According to r2SCAN+SOC, ScTiAg8 (P4/m) has a formation energy of -0.1 eV per atom.

According to HSE06+D3(BJ), SnMoS4 (R3m) has a formation energy of -0.6 eV per atom.

According to DFT (PBEsol), Ge4SSe2Te (C2/m) has a formation energy of -0.2 eV per atom.

At the r2SCAN+D3(BJ) level, TiMoS4 (R3m) shows a formation energy of -1.2 eV per atom.

At the DFT (PBEsol) level, barium calcium tungsten oxide (I4/m) shows a formation energy of -2.9 eV per atom.

According to DFT (PBEsol), K3LuNb2O8 (P-3m1) has a formation energy of -2.6 eV per atom.

According to PBEsol+D3(BJ), Cd3STe2 (Cmc21) (remark: doubtful: it includes the strain energy of another functional's geometry) has a formation energy of -0.4 eV per atom.

According to DFT (r2SCAN), CdHg5S4Te2 (P3m1) has a formation energy of -0.3 eV per atom.

According to SevenNet-l3i5 (machine-learned potential), Rb2SrO2 (P-3m1) has a formation energy of -1.6 eV per atom.

At the DFT (PBEsol) level, Y2Sc3In2N7 (R3m) shows a formation energy of -1.3 eV per atom.

At the mBEEF level, rubidium orthovanadate (P-43m) shows a formation energy of -2.3 eV per atom.

At the hybrid DFT (HSE06) level, W2Ru (Cmmm) shows a formation energy of 0.2 eV per atom.